DFT results

Within DD-PBE0 on HSE06 geometries, a F interstitial next to Sc on the Ga site in gallium(III) nitride (charge 0, spin 1/2, about Cs symmetry, nucleus: Ga with 4 N at 1.95 Å, 1.95 Å from the atom with the most spin, mean of 2 alike) (remark: this charge is never the stable one) is found to have an e²qQ/h for ⁶⁹Ga of 17.1 MHz and a spin-up minus spin-down electron count in the atom's Voronoi cell of -0.006 electrons.